Within r²SCAN, LaMgCu4Al2 (space group R-3m, rhombohedral) is found to have a Cu–Al nearest-neighbor distance of 2.49 Å, a Mg–Cu nearest-neighbor distance of 2.51 Å and a La–Cu nearest-neighbor distance of 3.14 Å.